Computed values

r2SCAN shifted to the HSE06 gap predicts that CuHfNS (R-3m) has a refractive index at 589 nm (across c) of 2.89 and a refractive index at 589 nm (along c) of 3.08.
r2SCAN+U+rVV10 shifted to the HSE06 gap gives nickel(II) hexachlorostannate(IV) (NiSnCl6) (P-31c) a refractive index at 589 nm (across c) of 1.95 and a refractive index at 589 nm (along c) of 1.91.
r2SCAN+rVV10 shifted to the HSE06 gap gives Na4Dy3ScTe8 (R-3m) a refractive index at 589 nm (across c) of 3.22 and a refractive index at 589 nm (along c) of 2.80.
r2SCAN+rVV10 shifted to the HSE06 gap gives MnS2 (R-3m) a refractive index at 589 nm (across c) of 4.98 and a refractive index at 589 nm (along c) of 3.96. As measured, MnS2 (hauerite, Pa-3) has a refractive index of 2.69 (at 671 nm) and a refractive index of 2.58 (at 910 nm).
r2SCAN+U shifted to the HSE06 gap gives Na2Fe(SO4)F3 (P21/m) a refractive index at 589 nm (at 34° from a) of 1.57, a refractive index at 589 nm (along b) of 1.58 and a refractive index at 589 nm (at 14° from c) of 1.65.
r2SCAN+rVV10 shifted to the HSE06 gap gives RbZnIF2 (Cmcm) a refractive index at 589 nm (along a) of 1.64, a refractive index at 589 nm (along b) of 1.73 and a refractive index at 589 nm (along c) of 1.64.
r2SCAN+U shifted to the HSE06 gap gives K5V3F14 (Cccm) a refractive index at 589 nm (along a) of 1.47, a refractive index at 589 nm (along b) of 1.47 and a refractive index at 589 nm (along c) of 1.48.
r2SCAN+rVV10 shifted to the HSE06 gap gives C8H7N3O4 (P-1) a refractive index at 589 nm (at 41° from b) of 1.47, a refractive index at 589 nm (at 45° from c) of 2.01 and a refractive index at 589 nm (at 38° from a) of 2.04.
r2SCAN+rVV10 shifted to the HSE06 gap gives Tl3P11 (Cm) a refractive index at 589 nm (nearly perpendicular to the ab plane) of 3.49, a refractive index at 589 nm (along b) of 4.03 and a refractive index at 589 nm (at 4° from a) of 4.19.
r2SCAN shifted to the HSE06 gap + spin-orbit coupling gives BiInTeS2 (P21/m) a refractive index at 589 nm (at 25° from c) of 3.97, a refractive index at 589 nm (at 19° from a) of 4.69 and a refractive index at 589 nm (along b) of 4.68.
r2SCAN+U shifted to the HSE06 gap predicts that KBa2CoO4 (I4/mmm) has a refractive index at 589 nm (across c) of 2.05 and a refractive index at 589 nm (along c) of 1.89.
r2SCAN+rVV10 shifted to the HSE06 gap gives C2H3CuO2 (P21/m) a refractive index at 589 nm (at 22° from c) of 1.79, a refractive index at 589 nm (along b) of 1.81 and a refractive index at 589 nm (at 25° from a) of 1.97.
r2SCAN shifted to the HSE06 gap gives LiCuSe (Pnma) a refractive index at 589 nm (along a) of 3.03, a refractive index at 589 nm (along b) of 3.01 and a refractive index at 589 nm (along c) of 3.16.
r2SCAN shifted to the HSE06 gap gives monazite praseodymium(III) phosphate a refractive index at 589 nm (along b) of 1.78, a refractive index at 589 nm (nearly perpendicular to the ab plane) of 1.78 and a refractive index at 589 nm (at 4° from a) of 1.83.
r2SCAN+rVV10 shifted to the HSE06 gap predicts that CsCu2NbTe4 (Pna21) has a refractive index at 589 nm (along a) of 3.62, a refractive index at 589 nm (along b) of 3.57 and a refractive index at 589 nm (along c) of 3.77.
r2SCAN shifted to the HSE06 gap predicts that Na2B2S5 (Pnma) has a refractive index at 589 nm (along a) of 2.15, a refractive index at 589 nm (along b) of 1.78 and a refractive index at 589 nm (along c) of 2.26.